DFT results

- monoclinic C22H12S2 (space group P2_1, No. 4), at 6 GPa: rVV10 hole effective mass (harmonic mean over directions) 1.657 m0
- tetragonal KGaGeO4 (space group I-4, No. 82), -3% axial strain along [110] at fixed cross-section: GGA-PBEsol (remark: doubtful) hole effective mass (harmonic mean over directions) 3.879 m0
- wurtzite MgTe, -4.5% axial strain along [11-20] at fixed cross-section: HSE calculated minimum vertical band gap 3.331 eV, hole effective mass (harmonic mean over directions) 0.504 m0, E_strained − E_unstrained 12.64 meV atom⁻¹, σ_uniaxial (tensile > 0) -2.706 GPa; vs experimental value: unstrained MgTe (β, wurtzite, P63mc): band gap = 3.49 eV (direct)
- rhombohedral KLiNb2S6 (space group R3, No. 146): SevenNet-0 (machine-learned potential) atomic volume 25.9 A^3/atom
- tetragonal MnRh5Cu2 (space group I4/mmm, No. 139), (100) in-plane biaxial strain of +1.6%: HSEsol electronic DOS in a window of about ±0.2 eV centered on the Fermi energy 0.667 states/eV per atom, electron spin polarization in an energy window around E_F 29.50 %, maximum local spin moment 4.201 μB
- tetragonal TiPt7 (space group I4/mmm, No. 139), (001) in-plane biaxial strain of -0.5%: vdW-DF2 calculated band gap E_g 0.00 eV
- hexagonal V2Fe3Co (space group P6_3/mmc, No. 194): N12 magnetic moment 0.24 μB/atom
- CoNi2Cd (space group P4/mmm): GGA-PBEsol orbital moment of the most magnetic element 0.082 μB